DFT results

amorphous 4:1:1 indium-gallium-zinc oxide, O atom (bonded to 2 In and 1 Zn at 1.99 to 2.09 Å), sample 3, generated by quenching, no defect introduced
functional: DFT-r2SCAN
remark: such values missed their lab check; a learned potential made the glass
oxygen-17 quadrupolar coupling C_Q: 5.57 MHz
quadrupolar asymmetry parameter η<sub>Q</sub>: 0.33

amorphous 3:1:1 indium-gallium-zinc oxide, O atom (of a hydroxyl; neighbours Ga at 1.85 Å (which has 4 O), In at 2.10 Å (5 O); H at 0.997 Å; 1.0 Å from the defect) at interstitial H (charge -1; as a hydroxyl; nearest metals Ga at 2.5 Å, In at 2.7 Å, In at 3.0 Å, In at 3.0 Å and In at 3.3 Å)
functional: LAK on r²SCAN geometries
remark: such values missed their lab check; a learned potential made the glass; it may ionize in a larger cell; metals trap two of the electrons, and in HSE06 such forms are almost never as stable as charge +1; includes a lasting rearrangement of the glass
oxygen-17 quadrupolar coupling C_Q: 7.13 MHz
quadrupolar asymmetry parameter η<sub>Q</sub>: 0.59

amorphous 2:2:1 indium-gallium-zinc oxide, O atom (bonded to 2 In, 1 Ga and 1 Zn; 3.40 Å from the defect) at interstitial H (charge -1; as a hydroxyl; nearest metals In at 2.5 Å, Zn at 2.5 Å, In at 2.9 Å, Zn at 3.0 Å and In at 3.2 Å)
functional: DFT-r2SCAN
remark: such values missed their lab check; a learned potential made the glass; metals trap two of the electrons, and in HSE06 such forms are almost never as stable as charge +1; includes a lasting rearrangement of the glass; the sign means little, as η is near 1
oxygen-17 quadrupolar coupling C_Q: 3.14 MHz
quadrupolar asymmetry parameter η<sub>Q</sub>: 0.91

glassy InGaZnO<sub>4</sub>, O atom (bonded to 3 In; 2.87 Å from the defect) at an O vacancy holding two H (charge 0; as two H on metals; the missing O was bonded to 2 In and 1 Ga; nearest metals In at 2.0 Å, Ga at 2.0 Å, In at 2.9 Å, Ga at 3.6 Å and Ga at 3.9 Å)
functional: LAK on r²SCAN geometries
remark: such values missed their lab check; a learned potential made the glass; includes a lasting rearrangement of the glass; the sign means little, as η is near 1
oxygen-17 quadrupolar coupling C_Q: -4.43 MHz

amorphous In-Ga-Zn oxide (In:Ga:Zn = 3:1:2), O atom (bonded to 2 In and 1 Ga at 1.86 to 2.11 Å), defect-free, quenched sample 1
functional: DFT-r2SCAN
remark: such values missed their lab check; a learned potential made the glass
oxygen-17 quadrupolar coupling C_Q: 5.39 MHz
quadrupolar asymmetry parameter η<sub>Q</sub>: 0.46

amorphous In-Ga mixed oxide with a molar In-to-Ga ratio of 1:5, O atom (bonded to 3 Ga; 3.20 Å from the defect) at interstitial H (charge -1; as a hydroxyl; nearest metals Ga at 2.4 Å, Ga at 2.7 Å, In at 2.7 Å, Ga at 2.9 Å and Ga at 3.6 Å)
functional: DFT-r2SCAN
remark: such values missed their lab check; a learned potential made the glass; metals trap two of the electrons, and in HSE06 such forms are almost never as stable as charge +1; includes a lasting rearrangement of the glass
oxygen-17 quadrupolar coupling C_Q: 5.17 MHz
quadrupolar asymmetry parameter η<sub>Q</sub>: 0.68

amorphous 2:3:1 indium-gallium-zinc oxide, O atom (bonded to 1 In and 2 Ga; 3.45 Å from the defect) at an O vacancy (charge +2; the missing O was bonded to 1 In, 1 Ga and 1 Zn; nearest metals In at 2.8 Å, Zn at 2.9 Å, Ga at 3.1 Å, In at 3.3 Å and Ga at 3.5 Å)
functional: LAK on r²SCAN geometries
remark: such values missed their lab check; a learned potential made the glass; includes a lasting rearrangement of the glass
oxygen-17 quadrupolar coupling C_Q: 5.38 MHz

glassy In<sub>2</sub>O<sub>3</sub>, O atom (bonded to 4 In; 2.81 Å from the defect) at an O vacancy holding one H (charge +1; as H on metal; the missing O was bonded to 4 In; nearest metals In at 2.2 Å, In at 2.2 Å, In at 2.4 Å, In at 2.6 Å and In at 3.6 Å)
functional: HSE06 on r²SCAN geometries
remark: such values missed their lab check; a learned potential made the glass; includes a lasting rearrangement of the glass
oxygen-17 quadrupolar coupling C_Q: -1.85 MHz

glassy Ga<sub>2</sub>O<sub>3</sub>, O atom (bonded to 4 Ga; 2.96 Å from the defect) at an O vacancy holding one H (charge -1; as H on metal; the missing O was bonded to 3 Ga; nearest metals Ga at 1.6 Å, Ga at 1.6 Å, Ga at 2.1 Å, Ga at 3.3 Å and Ga at 3.4 Å)
functional: HSE06 on r²SCAN geometries
remark: such values missed their lab check; a learned potential made the glass; metals trap two of the electrons, and in HSE06 such forms are almost never as stable as charge +1
oxygen-17 quadrupolar coupling C_Q: 1.29 MHz

amorphous In-Zn mixed oxide with a molar In-to-Zn ratio of 2:1, O atom (bonded to 2 In and 2 Zn at 2.05 to 2.19 Å), sample 2, generated by quenching, no defect introduced
functional: r²SCAN with semicore states
remark: such values missed their lab check; a learned potential made the glass
oxygen-17 quadrupolar coupling C_Q: -3.59 MHz

amorphous 4:2:3 indium-gallium-zinc oxide, O atom (bonded to 3 In at 2.05 to 2.12 Å), sample 6, generated by quenching, no defect introduced
functional: r²SCAN with semicore states
remark: such values missed their lab check; a learned potential made the glass
oxygen-17 quadrupolar coupling C_Q: 6.22 MHz

amorphous In-Ga oxide (In:Ga = 1:1), O atom (bonded to 2 In and 1 Ga; 3.20 Å from the defect) at an O vacancy holding one H (charge +1; as H on metal; the missing O was bonded to 2 In and 1 Ga; nearest metals In at 1.8 Å, In at 2.0 Å, Ga at 2.8 Å, In at 3.6 Å and Ga at 3.7 Å)
functional: LAK on r²SCAN geometries
remark: such values missed their lab check; a learned potential made the glass; includes a lasting rearrangement of the glass
oxygen-17 quadrupolar coupling C_Q: 4.90 MHz

amorphous In-Zn mixed oxide with a molar In-to-Zn ratio of 1:5, O atom (bonded to 1 In and 3 Zn; 3.50 Å from the defect) at an O vacancy holding two H (charge 0; as two H on metals; the missing O was bonded to 3 In; nearest metals In at 2.0 Å, In at 2.3 Å, In at 2.8 Å, Zn at 3.5 Å and Zn at 3.6 Å)
functional: DFT-r2SCAN
remark: such values missed their lab check; a learned potential made the glass
oxygen-17 quadrupolar coupling C_Q: 2.61 MHz
quadrupolar asymmetry parameter η<sub>Q</sub>: 0.57

amorphous In-Ga-Zn oxide (In:Ga:Zn = 5:1:6), O atom (bonded to 2 In and 2 Zn; 2.91 Å from the defect) at an O vacancy holding two H (charge 0; as two H on metals; the missing O was bonded to 3 In; nearest metals In at 2.0 Å, In at 2.4 Å, In at 2.5 Å, In at 2.6 Å and In at 3.1 Å)
functional: HSE06 on r²SCAN geometries
remark: such values missed their lab check; a learned potential made the glass; includes a lasting rearrangement of the glass
oxygen-17 quadrupolar coupling C_Q: 1.27 MHz

amorphous In-Zn mixed oxide with a molar In-to-Zn ratio of 1:3, O atom (bonded to 1 In and 3 Zn; 2.84 Å from the defect) at an O vacancy holding one H (charge +1; as H on metal; the missing O was bonded to 1 In and 3 Zn; nearest metals Zn at 1.9 Å, Zn at 2.0 Å, In at 2.3 Å, Zn at 2.4 Å and Zn at 3.1 Å)
functional: LAK on r²SCAN geometries
remark: such values missed their lab check; a learned potential made the glass
oxygen-17 quadrupolar coupling C_Q: -2.23 MHz

amorphous 3:2:1 indium-gallium-zinc oxide, O atom (bonded to 2 In and 1 Ga; 3.77 Å from the defect) at interstitial H (charge +1; as a hydroxyl; nearest metals In at 2.4 Å, In at 2.6 Å, Ga at 2.6 Å, Ga at 2.6 Å and Zn at 2.7 Å)
functional: HSE06 on r²SCAN geometries
remark: such values missed their lab check; a learned potential made the glass
oxygen-17 quadrupolar coupling C_Q: 5.42 MHz

amorphous In-Zn oxide (In:Zn = 1:1), O atom (bonded to 1 In and 3 Zn; 3.61 Å from the defect) at interstitial H (charge -1; as a hydroxyl; nearest metals Zn at 2.5 Å, Zn at 2.6 Å, Zn at 2.7 Å, In at 2.8 Å and Zn at 3.0 Å)
functional: DFT-r2SCAN
remark: such values missed their lab check; a learned potential made the glass; it may ionize in a larger cell; metals trap two of the electrons, and in HSE06 such forms are almost never as stable as charge +1; includes a lasting rearrangement of the glass; the sign means little, as η is near 1
oxygen-17 quadrupolar coupling C_Q: -2.08 MHz
quadrupolar asymmetry parameter η<sub>Q</sub>: 0.91

amorphous Ga-Zn mixed oxide with a molar Ga-to-Zn ratio of 1:2, O atom (bonded to 1 Ga and 2 Zn at 1.80 to 1.93 Å), sample 2, generated by quenching, no defect introduced
functional: r²SCAN with semicore states
remark: such values missed their lab check; a learned potential made the glass
oxygen-17 quadrupolar coupling C_Q: 4.10 MHz

amorphous Ga-Zn oxide (Ga:Zn = 5:1), O atom (bonded to 3 Ga at 1.86 to 1.94 Å), defect-free, quenched sample 2
functional: LAK on r²SCAN geometries
remark: such values missed their lab check; a learned potential made the glass
oxygen-17 quadrupolar coupling C_Q: 5.87 MHz

amorphous In-Ga mixed oxide with a molar In-to-Ga ratio of 1:2, O atom (bonded to 1 In and 3 Ga; to 1 In and 2 Ga without the defect; 2.92 Å from the defect) at an O vacancy holding one H (charge +1; as H on metal; the missing O was bonded to 2 In and 2 Ga; nearest metals Ga at 1.8 Å, Ga at 2.2 Å, In at 2.3 Å, In at 2.7 Å and Ga at 3.5 Å)
functional: LAK on r²SCAN geometries
remark: such values missed their lab check; a learned potential made the glass; includes a lasting rearrangement of the glass; the sign means little, as η is near 1
oxygen-17 quadrupolar coupling C_Q: -3.07 MHz

amorphous In-Ga mixed oxide with a molar In-to-Ga ratio of 3:1, O atom (bonded to 2 In and 2 Ga; 2.79 Å from the defect) at an O vacancy holding one H (charge -1; as H on metal; the missing O was bonded to 3 In and 1 Ga; nearest metals Ga at 1.3 Å, In at 1.7 Å, In at 2.6 Å, In at 2.6 Å and In at 3.7 Å)
functional: DFT-r2SCAN
remark: such values missed their lab check; a learned potential made the glass; metals trap two of the electrons, and in HSE06 such forms are almost never as stable as charge +1
oxygen-17 quadrupolar coupling C_Q: -2.18 MHz
quadrupolar asymmetry parameter η<sub>Q</sub>: 0.65

amorphous 1:3:6 indium-gallium-zinc oxide, O atom (bonded to 2 In, 1 Ga and 1 Zn; 3.16 Å from the defect) at an O vacancy holding one H (charge -1; as H on metal; the missing O was bonded to 1 In, 2 Ga and 1 Zn; nearest metals Ga at 1.7 Å, Ga at 1.7 Å, Zn at 1.9 Å, In at 2.6 Å and Ga at 3.2 Å)
functional: HSE06 on r²SCAN geometries
remark: such values missed their lab check; a learned potential made the glass; metals trap two of the electrons, and in HSE06 such forms are almost never as stable as charge +1
oxygen-17 quadrupolar coupling C_Q: 1.95 MHz

amorphous 2:1:1 indium-gallium-zinc oxide, O atom (bonded to 2 In, 1 Ga and 1 Zn; 2.86 Å from the defect) at interstitial H (charge +1; as a hydroxyl; nearest metals Ga at 2.4 Å, In at 2.5 Å, Zn at 2.6 Å, In at 2.6 Å and Zn at 3.0 Å)
functional: HSE06 on r²SCAN geometries
remark: such values missed their lab check; a learned potential made the glass
oxygen-17 quadrupolar coupling C_Q: 2.36 MHz

amorphous 2:1:3 indium-gallium-zinc oxide, O atom (bonded to 3 In and 1 Zn at 1.94 to 2.32 Å), sample 1, generated by quenching, no defect introduced
functional: r²SCAN with semicore states
remark: such values missed their lab check; a learned potential made the glass; the sign means little, as η is near 1
oxygen-17 quadrupolar coupling C_Q: 2.14 MHz

amorphous In-Zn mixed oxide with a molar In-to-Zn ratio of 1:2, O atom (bonded to 2 In and 2 Zn; 2.85 Å from the defect) (the lower in coupling of 2 such) at an O vacancy holding two H (charge 0; as two H on metals; the missing O was bonded to 4 In; nearest metals In at 2.3 Å, In at 2.6 Å, In at 2.6 Å, In at 2.8 Å and Zn at 3.0 Å)
functional: DFT-r2SCAN
remark: such values missed their lab check; a learned potential made the glass
oxygen-17 quadrupolar coupling C_Q: 2.23 MHz
quadrupolar asymmetry parameter η<sub>Q</sub>: 0.37

amorphous 1:2:1 indium-gallium-zinc oxide, O atom (bonded to 1 Ga and 3 Zn; 3.90 Å from the defect) at an O vacancy (charge +2; the missing O was bonded to 1 In and 2 Ga; nearest metals In at 1.8 Å, Ga at 2.1 Å, Ga at 2.9 Å, Zn at 3.2 Å and Ga at 3.3 Å)
functional: HSE06 on r²SCAN geometries
remark: such values missed their lab check; a learned potential made the glass
oxygen-17 quadrupolar coupling C_Q: -4.09 MHz